Relaxed structures from a DFT study of these cases:
- an O vacancy with added H near the interface of amorphous HfO2 on amorphous Al2O3
- an O vacancy near the interface of amorphous HfO2 on amorphous Al2O3

They can include metastable forms and reference structures, such as a clean host or a free molecule. Learned potentials proposed many of the starting structures, and made any amorphous part.

A periodic cell (Al52HHf40O157, charge +4, net moment 1 μB), relaxed in r2SCAN:
250
Lattice="11 0 0 0 11 0 0 0 23.3476" pbc="T T T"
Al 3.383 7.142 0.012
O 0.804 4.479 0.14
Hf 0.12 6.514 0.252
Hf 1.246 9.454 0.301
Hf 4.718 2.237 0.428
O 9.701 3.063 0.504
O 3.838 5.42 0.512
O 2.482 0.115 0.571
O 7.16 7.213 0.628
Hf 8.195 1.826 0.786
Hf 8.114 8.9 1.022
Hf 4.538 9.973 1.022
O 10.1 8.188 1.134
O 1.839 7.587 1.172
O 4.458 7.802 1.357
O 8.632 10.96 1.452
O 7.518 4.926 1.574
O 0.995 1.866 1.667
Hf 5.42 5.757 1.808
O 6.367 9.785 1.756
O 5.097 3.698 1.95
O 4.455 1.075 2.023
O 10.231 5.582 2.012
Hf 0.082 3.689 2.105
O 0.936 9.841 2.33
O 7.115 1.746 2.639
Hf 2.349 0.646 2.744
O 3.517 9.862 2.824
O 1.738 4.322 2.892
Hf 2.936 7.918 3.064
Hf 10.703 8.338 3.117
O 8.486 8.999 3.125
Hf 8.512 5.239 3.291
O 3.982 6.231 3.339
Hf 7.442 10.851 3.285
O 9.585 3.448 3.541
O 6.653 6.417 3.488
Hf 5.292 2.543 3.636
O 1.206 7.155 3.608
O 3.443 1.815 4.1
O 9.461 6.952 4.159
O 1.261 0.785 4.445
O 7.132 3.98 4.352
Hf 2.628 4.995 4.446
O 8.96 0.521 4.488
O 4.549 4.161 4.551
O 6.353 9.722 4.641
Hf 7.494 7.926 4.679
Hf 8.394 2.486 5.036
O 10.803 9.129 4.966
O 6.445 1.583 5.21
O 3.178 8.164 5.227
Hf 10.74 0.076 5.46
O 1.823 3.473 5.527
Hf 5.823 5.519 5.461
O 7.834 6.069 5.746
O 5.763 7.537 5.8
O 1.365 6.019 5.85
Hf 4.707 9.298 5.928
O 4.149 0.219 6.032
Hf 2.592 1.6 6.038
Hf 10.418 7.224 6.097
O 10.281 2.03 6.168
O 10.111 5.146 6.232
O 8.594 8.633 6.182
O 3.922 5.552 6.563
O 4.261 2.743 6.809
O 1.42 0.022 6.876
O 8.185 3.186 6.913
Hf 0.738 4.24 7.034
Hf 2.654 7.093 7.059
Hf 5.631 1.232 7.177
O 0.87 8.198 7.274
O 6.341 5.001 7.412
O 9.913 10.606 7.402
Hf 8.428 5.128 7.5
O 7.712 0.81 7.578
Hf 7.951 9.823 7.6
O 5.883 10.057 7.598
O 3.684 8.715 7.787
O 1.639 2.51 7.868
O 9.501 7.005 7.916
Hf 9.441 1.8 8.04
Hf 4.71 4.168 8.165
Hf 0.646 9.927 8.338
O 10.167 3.836 8.435
O 1.632 5.614 8.361
O 3.886 0.78 8.631
O 5.878 2.556 8.779
O 4.11 6.008 9.281
Hf 4.322 9.896 9.345
O 10.979 0.82 9.373
O 8.51 9.35 9.414
Hf 2.224 1.606 9.588
O 3.343 3.487 9.621
O 8.39 5.48 9.609
O 2.129 10.42 9.76
Hf 9.447 7.409 9.918
O 8.831 2.263 9.955
O 0.241 8.528 9.971
O 5.843 8.492 9.992
Hf 2.376 5.098 10.148
O 5.833 0.035 10.356
Hf 9.639 4.077 10.4
O 0.817 3.929 10.572
Hf 5.516 2.084 10.755
Hf 4.742 7.052 10.848
O 3.48 8.647 10.887
O 5.761 4.089 10.961
Hf 7.237 9.719 11.046
O 3.657 1.586 11.244
O 10.417 6.128 11.158
Hf 10.141 0.946 11.278
Hf 1.517 9.212 11.448
O 8.294 7.928 11.471
O 1.222 1.548 11.604
O 8.25 0.32 11.752
O 3.146 6.003 11.828
O 10.085 2.807 12.063
H 0.814 6.883 12.074
O 10.887 10.197 12.092
Al 6.619 4.832 12.224
O 6.192 6.537 12.16
Al 0.778 3.314 12.252
O 8.46 4.767 12.495
O 6.432 2.018 12.641
Al 2.675 1.37 12.741
O 1.27 7.522 12.66
Al 9.936 5.887 12.84
Al 7.413 7.546 13.024
O 6.743 9.237 12.97
O 2.083 10.46 13.148
O 0.341 4.843 13.212
O 2.177 3.105 13.333
Al 8.034 1.215 13.351
Al 2.744 6.607 13.552
O 4.118 0.723 13.657
O 9.792 0.756 13.675
O 8.899 6.91 13.854
O 3.512 8.229 13.899
Al 0.271 10.7 13.886
O 6.441 4.458 13.955
Al 5.56 1.554 14.148
Al 8.141 4.257 14.263
Al 3.524 10.065 14.267
O 8.515 2.619 14.416
O 4.302 5.863 14.376
O 6.906 0.448 14.554
Al 1.407 4.16 14.717
Al 6.735 9.682 14.721
O 0.884 1.242 14.797
O 6.602 7.469 14.76
Al 10.2 2.077 14.945
O 1.908 5.89 15.033
Al 4.796 7.548 14.985
Al 5.156 4.542 15.149
O 10.828 9.637 15.214
O 5.053 9.543 15.302
O 5.116 2.723 15.444
O 10.736 3.785 15.422
O 8.204 9.206 15.598
Al 8.266 7.337 15.686
O 8.413 5.143 15.782
O 3 10.827 15.783
Al 2.162 1.375 16.028
O 2.336 3.239 15.977
O 9.974 7.064 16.263
O 9.712 1.187 16.374
Al 9.291 10.405 16.387
Al 10.238 5.241 16.458
Al 0.05 8.453 16.517
O 4.22 7.274 16.637
O 5.737 4.912 16.84
Al 2.293 6.286 16.791
Al 4.296 10.277 16.992
Al 5.485 2.322 17.203
O 1.611 7.92 17.167
O 7.22 2.893 17.328
Al 7.481 4.75 17.263
O 0.727 5.488 17.361
O 7.388 7.036 17.384
O 7.964 0.014 17.548
O 5.329 0.64 17.5
Al 8.493 1.674 17.531
O 10.319 9.669 17.646
O 2.501 1.565 17.726
Al 5.615 7.539 17.713
Al 2.489 3.395 17.78
O 3.149 5.161 17.899
O 5.507 9.247 17.924
O 9.558 4.473 18.017
O 2.952 10.067 18.198
O 4.402 3.154 18.417
Al 4.831 4.958 18.448
Al 6.74 10.334 18.587
Al 2.132 8.648 18.699
O 1.127 3.536 18.952
O 7.755 5.106 19.02
O 9.132 2.044 19.103
Al 0.197 5.09 19.081
O 5.36 6.534 19.112
Al 2.706 0.507 19.241
Al 8.085 7.127 19.17
Al 10.715 10.377 19.225
O 7.649 8.934 19.382
O 0.877 0.636 19.531
O 9.783 6.912 19.486
Al 8.877 3.764 19.636
O 0.71 9.003 19.693
O 3.11 7.907 19.932
O 1.161 6.269 19.997
O 6.706 0.438 20.07
Al 1.024 2.287 20.202
O 5.456 4.421 20.228
O 2.776 1.996 20.271
Al 4.028 3.187 20.376
O 9.476 10.784 20.384
Al 8.276 1.24 20.516
Al 0.048 7.575 20.477
O 3.8 10.646 20.53
O 10.294 4.242 20.564
Al 2.75 6.311 20.789
O 7.872 3.017 20.878
O 7.311 7.021 20.873
Al 5.789 6.104 20.952
O 3.067 4.53 21.105
Al 7.296 8.77 21.112
Al 4.025 8.892 21.126
Al 5.309 0.294 21.254
O 5.098 2.241 21.439
O 5.71 9.38 21.489
Al 6.421 3.485 21.656
O 4.387 6.958 21.702
O 0.507 2.395 21.908
Al 9.594 10.631 22.129
O 0.161 8.081 22.19
O 8.498 0.993 22.306
Al 10.429 3.858 22.351
O 6.479 5.117 22.372
O 2.006 6.318 22.442
O 8.445 9.284 22.384
O 9.509 5.542 22.727
O 3.182 8.951 22.778
Al 2.565 4.535 22.891
O 0.146 10.944 22.872
O 5.194 0.351 23.041
O 2.856 2.763 23.228
Al 1.379 1.505 23.271
O 6.642 2.725 23.31
Al 7.846 5.703 23.332

A periodic cell (Al52HHf40O157, net moment 1 μB), relaxed in r2SCAN:
250
Lattice="11 0 0 0 11 0 0 0 23.3476" pbc="T T T"
Al 3.319 7.166 0.017
O 0.768 4.521 0.144
Hf 0.06 6.558 0.247
Hf 1.207 9.507 0.338
Hf 4.706 2.3 0.445
O 2.431 0.173 0.526
O 9.682 3.084 0.506
O 3.763 5.457 0.526
O 7.131 7.264 0.621
Hf 8.182 1.846 0.818
Hf 4.524 9.995 0.971
O 10.06 8.232 1.148
Hf 8.075 8.948 1.095
O 1.757 7.609 1.158
O 4.433 7.829 1.325
O 8.606 10.985 1.474
O 7.488 4.974 1.589
O 0.998 1.944 1.667
Hf 5.364 5.82 1.849
O 6.32 9.83 1.801
O 4.412 1.152 2.008
O 5.069 3.76 1.955
O 10.199 5.648 2.011
Hf 0.076 3.772 2.147
O 0.886 9.86 2.344
O 7.063 1.765 2.617
O 3.439 9.936 2.644
Hf 2.344 0.723 2.751
O 1.652 4.41 3.032
Hf 2.903 7.995 3.062
Hf 10.669 8.325 3.145
O 8.439 9.032 3.17
Hf 8.43 5.258 3.339
O 3.912 6.279 3.323
Hf 7.377 10.893 3.377
O 9.54 3.472 3.518
O 6.594 6.463 3.482
Hf 5.28 2.627 3.663
O 1.188 7.171 3.685
O 3.472 1.819 4.132
O 9.414 6.956 4.175
O 7.079 3.963 4.332
O 1.235 0.869 4.419
O 8.952 0.553 4.49
O 4.491 4.22 4.609
Hf 2.586 5.164 4.601
Hf 7.447 7.928 4.729
O 6.349 9.748 4.731
O 3.198 8.533 4.947
Hf 8.378 2.504 5.043
O 10.761 9.152 4.962
O 6.436 1.549 5.141
Hf 10.763 0.097 5.478
O 1.887 3.509 5.552
Hf 5.686 5.554 5.631
O 7.722 6.042 5.74
O 5.74 7.585 5.859
O 1.284 6.04 6.028
Hf 4.618 9.278 6.025
O 4.161 0.26 6.079
Hf 2.608 1.624 6.09
O 10.014 5.061 6.102
Hf 10.485 7.17 6.085
O 10.274 2.088 6.173
O 8.577 8.591 6.215
O 3.78 5.876 6.448
O 1.4 0.018 6.797
O 8.067 3.153 6.901
O 4.319 2.813 6.997
Hf 0.599 4.106 6.985
Hf 5.63 1.238 7.185
O 0.886 8.208 7.282
O 9.886 10.627 7.408
O 7.703 0.812 7.5
O 6.237 5.005 7.507
Hf 8.385 5.088 7.473
Hf 2.502 6.956 7.636
Hf 7.906 9.826 7.568
O 5.861 10.107 7.683
O 1.587 2.419 7.822
O 9.553 6.886 7.849
O 3.665 8.692 7.833
Hf 9.406 1.775 8.069
O 10.04 3.787 8.404
O 1.473 5.306 8.373
Hf 0.646 9.934 8.367
Hf 4.845 4.03 8.619
O 3.862 0.789 8.666
O 5.982 2.365 8.925
O 4.082 5.899 9.311
O 10.995 0.818 9.364
O 8.322 9.225 9.36
Hf 4.277 9.919 9.411
O 8.313 5.438 9.523
Hf 2.197 1.661 9.609
O 3.151 3.524 9.682
Hf 9.375 7.32 9.846
O 10.854 8.687 9.802
O 2.127 10.361 9.76
O 2.135 7.304 9.868
O 8.832 2.142 9.979
O 5.794 8.426 10.003
Hf 2.124 5.246 10.263
O 5.839 10.935 10.433
O 0.753 3.772 10.538
Hf 9.543 4.023 10.486
O 5.581 3.989 10.8
Hf 5.59 1.893 10.871
O 10.493 5.997 10.943
Hf 4.538 7.136 10.857
Hf 7.232 9.6 11.07
Hf 1.471 8.9 11.249
O 3.642 8.926 11.184
Hf 10.193 0.825 11.28
O 3.707 1.519 11.251
O 8.335 7.845 11.499
O 1.269 1.453 11.597
O 8.25 0.25 11.777
O 8.237 4.42 12.04
O 3.095 6.025 12.032
O 10.132 2.683 12.101
Al 6.507 4.734 12.054
O 6.096 6.476 12.058
O 10.978 10.101 12.099
Al 0.834 3.189 12.214
Al 2.732 1.221 12.729
O 6.484 2.078 12.687
Al 10.613 6.253 12.7
H 0.73 7.533 12.838
Al 7.448 7.321 12.984
O 6.808 9.086 13.012
O 0.582 4.81 13.087
O 2.133 10.493 13.248
Al 8.14 1.329 13.317
O 2.217 2.947 13.346
O 4.261 0.658 13.647
O 8.999 6.313 13.559
O 9.833 0.721 13.693
Al 2.996 6.505 13.725
O 6.578 4.558 13.853
Al 0.353 10.665 13.864
Al 8.362 4.523 13.97
O 3.571 8.181 14.034
Al 5.643 1.553 14.187
O 8.639 2.798 14.305
Al 3.578 10.03 14.261
O 7.037 0.484 14.53
O 4.463 5.866 14.535
Al 1.506 4.092 14.664
Al 6.853 9.728 14.668
O 6.763 7.297 14.762
O 0.876 1.207 14.892
Al 10.229 2.104 14.918
O 1.991 5.837 15.05
Al 4.954 7.583 15.076
Al 5.444 4.581 15.172
O 10.846 9.627 15.21
O 10.835 3.806 15.342
O 5.203 9.509 15.317
O 5.248 2.783 15.42
O 8.242 9.176 15.615
O 8.423 5.186 15.801
O 3.099 10.822 15.788
Al 8.219 7.297 15.893
Al 2.205 1.35 16.037
O 2.41 3.208 15.978
O 9.992 7.066 16.194
O 9.672 1.207 16.338
Al 10.247 5.174 16.428
Al 9.341 10.41 16.354
Al 0.068 8.444 16.5
O 4.329 7.35 16.71
Al 2.286 6.254 16.814
O 5.878 4.888 16.904
Al 4.358 10.308 17.018
O 1.639 7.915 17.148
Al 5.532 2.381 17.193
O 0.738 5.496 17.333
O 5.335 0.71 17.39
O 7.27 2.844 17.386
Al 7.662 4.656 17.352
O 7.377 7.173 17.494
Al 8.541 1.651 17.58
O 10.36 9.68 17.634
O 8.035 10.974 17.613
O 2.512 1.557 17.743
Al 2.552 3.393 17.774
Al 5.636 7.626 17.843
O 9.599 4.38 17.938
O 3.212 5.176 17.893
O 5.531 9.338 18.049
O 2.964 10.075 18.202
O 4.424 3.167 18.421
Al 4.92 4.98 18.468
Al 2.131 8.657 18.685
Al 6.873 10.274 18.699
O 1.181 3.546 18.94
Al 0.175 5.052 19.023
O 9.162 2.058 19.15
O 7.641 5.135 19.087
O 5.337 6.581 19.192
Al 10.706 10.375 19.237
Al 2.701 0.514 19.25
Al 8.031 6.985 19.279
O 0.868 0.639 19.54
O 9.753 6.888 19.498
O 7.662 8.876 19.508
Al 8.84 3.847 19.601
O 0.701 8.993 19.679
O 1.145 6.266 19.941
O 3.086 7.926 19.939
O 6.726 0.444 20.1
Al 1.008 2.31 20.194
O 2.761 1.998 20.289
O 5.375 4.44 20.277
Al 3.992 3.214 20.394
O 9.469 10.783 20.399
Al 8.289 1.287 20.545
O 10.292 4.247 20.544
Al 0.028 7.56 20.458
O 3.801 10.656 20.534
Al 2.712 6.319 20.776
O 7.862 3.053 20.875
Al 5.745 6.099 20.995
O 7.287 6.993 21.007
O 2.999 4.541 21.115
Al 3.999 8.902 21.141
Al 7.266 8.733 21.219
Al 5.302 0.324 21.26
O 5.088 2.25 21.418
O 5.68 9.388 21.545
Al 6.403 3.498 21.652
O 4.342 6.976 21.72
O 0.49 2.422 21.904
Al 9.556 10.634 22.148
O 0.079 8.096 22.166
O 8.493 1.02 22.318
Al 10.39 3.881 22.352
O 6.409 5.108 22.419
O 1.952 6.359 22.415
O 8.403 9.317 22.444
O 9.455 5.549 22.719
O 3.131 8.976 22.773
Al 2.518 4.574 22.894
O 0.095 10.965 22.888
O 5.185 0.407 23.038
O 2.841 2.81 23.223
Al 1.362 1.562 23.277
O 6.636 2.733 23.304
Al 7.793 5.738 23.339

A periodic cell (Al52HHf40O157, charge +2, net moment 1 μB), relaxed in r2SCAN:
250
Lattice="11 0 0 0 11 0 0 0 23.3476" pbc="T T T"
Al 3.344 7.138 0.032
O 0.776 4.48 0.145
Hf 0.087 6.516 0.265
Hf 1.233 9.454 0.295
Hf 4.719 2.231 0.434
O 9.686 3.068 0.497
O 3.789 5.428 0.543
O 2.468 0.121 0.56
O 7.116 7.224 0.632
Hf 8.19 1.823 0.789
Hf 8.071 8.911 1.043
Hf 4.508 9.97 1.032
O 10.05 8.185 1.139
O 1.801 7.593 1.181
O 4.429 7.812 1.368
O 8.604 10.961 1.462
O 7.5 4.953 1.575
O 0.978 1.884 1.653
Hf 5.401 5.781 1.813
O 6.33 9.788 1.788
O 5.085 3.711 1.94
O 4.435 1.08 2.026
O 10.198 5.581 2.009
Hf 0.052 3.703 2.114
O 0.897 9.87 2.307
O 7.084 1.756 2.627
Hf 2.329 0.677 2.739
O 3.473 9.881 2.82
O 1.693 4.364 2.912
Hf 2.896 7.944 3.109
Hf 10.652 8.403 3.116
O 8.449 9.027 3.14
Hf 8.472 5.257 3.305
O 3.936 6.254 3.343
Hf 7.394 10.871 3.312
O 9.545 3.455 3.532
O 6.609 6.442 3.477
Hf 5.273 2.578 3.64
O 1.142 7.213 3.623
O 3.425 1.836 4.094
O 9.429 6.976 4.142
O 7.087 3.987 4.337
O 1.21 0.848 4.399
O 8.918 0.545 4.495
Hf 2.599 5.03 4.471
O 4.511 4.188 4.559
Hf 7.458 7.939 4.693
O 6.33 9.748 4.679
Hf 8.361 2.506 5.04
O 10.758 9.182 4.96
O 6.41 1.598 5.196
O 3.145 8.204 5.228
Hf 10.725 0.129 5.458
O 1.796 3.493 5.509
Hf 5.768 5.541 5.502
O 7.788 6.069 5.708
O 5.733 7.564 5.813
O 1.347 6.059 5.856
O 4.114 0.251 6.044
Hf 2.572 1.635 6.04
Hf 4.653 9.315 5.972
Hf 10.445 7.218 6.052
O 10.247 2.072 6.166
O 10.079 5.137 6.168
O 8.566 8.641 6.182
O 3.891 5.606 6.597
O 1.379 0.064 6.808
O 4.218 2.79 6.837
O 8.141 3.204 6.904
Hf 0.69 4.232 7.017
Hf 5.588 1.292 7.19
Hf 2.6 7.101 7.186
O 0.849 8.235 7.251
O 6.305 5.015 7.413
O 9.864 10.663 7.406
Hf 8.394 5.136 7.474
Hf 7.891 9.884 7.542
O 7.671 0.871 7.569
O 5.843 10.12 7.604
O 1.6 2.511 7.843
O 9.51 6.973 7.847
O 3.674 8.748 7.813
Hf 9.408 1.826 8.059
Hf 4.667 4.217 8.269
O 1.601 5.561 8.294
Hf 0.612 9.974 8.323
O 10.128 3.854 8.423
O 3.856 0.859 8.654
O 5.842 2.593 8.8
O 8.332 9.312 9.345
O 10.968 0.873 9.372
O 4.167 5.976 9.398
Hf 4.295 9.995 9.384
O 8.325 5.472 9.548
Hf 2.225 1.728 9.603
O 3.244 3.572 9.655
O 2.106 10.41 9.704
Hf 9.376 7.461 9.807
O 10.982 8.734 9.858
O 8.816 2.279 9.973
O 5.74 8.498 10.006
Hf 2.259 5.352 10.201
O 5.886 0.079 10.291
O 2.273 7.41 10.278
Hf 9.605 4.119 10.4
O 0.79 3.985 10.577
Hf 5.531 2.088 10.79
Hf 4.444 7.269 10.932
O 5.822 4.043 10.981
O 10.387 6.181 10.974
Hf 7.175 9.696 11.025
Hf 10.164 0.916 11.289
O 3.673 1.592 11.292
Hf 1.578 9.079 11.295
O 3.693 9.183 11.252
O 8.255 7.87 11.472
O 1.235 1.574 11.614
O 8.271 0.271 11.737
O 10.957 10.162 12.045
O 10.089 2.829 12.082
O 3.15 5.834 12.085
Al 0.776 3.31 12.208
Al 6.569 4.949 12.188
O 6.015 6.62 12.174
O 8.454 4.891 12.406
Al 9.784 6.204 12.63
O 6.43 1.935 12.666
Al 2.664 1.308 12.761
H 0.88 5.769 12.856
Al 7.298 7.576 13.028
O 6.722 9.276 12.981
O 0.219 5.077 13.091
O 2.097 10.42 13.151
Al 8.045 1.18 13.339
O 2.097 3.148 13.362
O 9.83 0.715 13.645
Al 3.011 6.406 13.735
O 4.081 0.748 13.767
Al 0.316 10.623 13.835
O 6.51 4.475 13.906
O 8.812 7.004 13.852
O 3.499 8.129 13.984
Al 5.58 1.523 14.189
Al 8.221 4.279 14.177
O 8.568 2.624 14.342
Al 3.502 10.015 14.265
O 6.948 0.433 14.594
O 4.465 5.846 14.588
O 0.93 1.19 14.797
O 6.605 7.528 14.803
Al 6.762 9.667 14.751
Al 10.239 2.037 14.89
Al 1.546 3.999 14.863
O 2.005 5.733 15.061
Al 4.836 7.595 15.105
Al 5.369 4.522 15.239
O 10.848 9.611 15.204
O 10.821 3.752 15.299
O 5.058 9.533 15.3
O 5.237 2.732 15.471
O 8.23 9.208 15.639
O 8.458 5.122 15.733
Al 8.299 7.327 15.697
O 2.964 10.686 15.825
O 2.45 3.089 16.044
Al 2.174 1.244 16.08
O 10.025 7.026 16.23
O 9.742 1.183 16.346
Al 10.277 5.175 16.427
Al 9.339 10.395 16.392
Al 0.086 8.418 16.499
O 4.244 7.298 16.738
Al 2.347 6.223 16.846
O 5.868 4.886 16.922
Al 4.32 10.238 17.017
Al 5.576 2.302 17.23
O 1.638 7.865 17.167
O 0.79 5.415 17.315
O 5.346 0.623 17.43
O 7.296 2.863 17.379
Al 7.662 4.762 17.365
O 7.436 7.011 17.396
O 8.054 0.005 17.615
Al 8.585 1.677 17.566
O 10.38 9.652 17.636
O 2.52 1.465 17.779
Al 2.594 3.3 17.839
Al 5.678 7.522 17.779
O 9.59 4.408 17.922
O 3.232 5.096 17.924
O 5.577 9.243 17.923
O 2.998 10.006 18.251
O 4.458 3.093 18.446
Al 4.938 4.917 18.506
Al 6.834 10.272 18.623
Al 2.142 8.595 18.706
O 1.178 3.483 18.943
Al 0.198 5.006 19.018
O 9.197 2.051 19.146
O 7.639 5.115 19.128
O 5.372 6.542 19.177
Al 10.719 10.325 19.242
Al 2.712 0.445 19.295
Al 8.056 6.966 19.253
O 7.646 8.842 19.422
O 9.769 6.874 19.507
O 0.88 0.579 19.576
Al 8.835 3.828 19.599
O 0.714 8.949 19.695
O 1.159 6.216 19.953
O 3.098 7.869 19.963
O 6.727 0.403 20.084
Al 1.007 2.255 20.2
O 2.766 1.958 20.302
O 5.367 4.406 20.299
Al 3.996 3.167 20.431
O 9.466 10.745 20.383
Al 8.293 1.251 20.515
O 10.292 4.225 20.538
Al 0.046 7.516 20.472
O 3.804 10.613 20.572
Al 2.725 6.27 20.797
O 7.855 3.009 20.86
Al 5.781 6.084 20.985
O 7.317 6.991 21.001
O 3.003 4.494 21.145
Al 7.297 8.734 21.149
Al 4.026 8.85 21.149
Al 5.324 0.261 21.271
O 5.093 2.204 21.453
O 5.71 9.354 21.512
Al 6.409 3.469 21.65
O 4.371 6.94 21.737
O 0.497 2.391 21.908
Al 9.584 10.617 22.128
O 0.13 8.067 22.186
O 8.515 0.997 22.303
Al 10.41 3.858 22.332
O 6.44 5.083 22.408
O 1.973 6.322 22.444
O 8.425 9.293 22.414
O 9.486 5.538 22.72
O 3.162 8.945 22.789
Al 2.535 4.532 22.919
O 0.134 10.939 22.866
O 5.203 0.334 23.059
O 2.851 2.761 23.247
Al 1.37 1.511 23.268
O 6.641 2.707 23.308
Al 7.817 5.722 23.316
